DFT results

## BrCl2RbZn (Pnma, #62)
r2SCAN meta-GGA results
bulk modulus: 13 GPa

## AgCuMg2Sb2 (I-4c2, #120)
r2SCAN+rVV10 results
bulk modulus: 70 GPa

## Al3As3BeTe (R3m, #160)
r2SCAN meta-GGA results
bulk modulus: 71 GPa

## NiO2V (P21/m, #11)
r2SCAN meta-GGA results
bulk modulus: 164 GPa